Computed values

GLLB-SC run on WMo₂S₃Se₃ [Cm] finished: theoretical band gap = 1.20 eV
r²SCAN run on Be₁₀HfZr [P6/mmm] finished: formation energy = -0.26 eV per atom
HSE06@PBE run on Cs₂PdI₆ [I4/mmm] finished: theoretical smallest direct gap = 1.493 eV
vdW-DF-C09 run on Al₃BP₄ [P4̄3m] finished: volume = 18.4 Å³ per atom
r²SCAN run on B1 NaBr finished: electron effective mass = 0.33 electron masses
LDA run on zinc-blende GaN(110) surface, film thickness 9.7 Å finished: electron affinity = 4.51 eV; vs measured: GaN (P63mc): electron affinity 4.11 eV
HSE03 run on PbSnI₆ [R3], 2D slab, 1-layer-thick film finished: electron affinity = 5.34 eV
MACE-MPA-0 (machine-learned potential) run on Nb₂WMo₃S₆Se₆ [P6̄2m] (remark: doubtful: it includes the strain energy of another functional's geometry) finished: energy of mixing from WMoS2Se2 and NbMoS2Se2 in the P-6m2 structure = -6.113 meV/atom